trigonal TiMoC (P3m1) by MS2 (remark: doubtful: it includes the strain energy of another functional's geometry) → formation energy per atom -0.4 eV atom⁻¹
trigonal HfTiMo2CN3 (P3m1), +2.4% uniaxial strain along [1-100] by PBE → avg. transverse strain εT -0.646 %
murdochite-type Ni6MnO8 (Fm-3m) by SCAN (remark: not the ground state) → calculated bandgap energy 1.1 eV
rhombohedral CsAsF6 (R-3) by r2SCAN+rVV10+SOC → formation energy per atom -2.7 eV atom⁻¹